First-principles data

Formula & Space group & System & Theory & Largest lasting moment of a d shell in the paramagnet [μB] & Largest instantaneous moment of a d shell [μB] & Mass enhancement of the quasiparticles \\
\hline
MoSe4Ta & C2/m & - & PBEsol+DMFT & 0.316 & 1.837 & 1.169 \\
LaNi2AsN & Cmcm & +4.5% shear strain between [001] and [010] & PBEsol+DMFT & 0.113 & 1.057 & 1.407 \\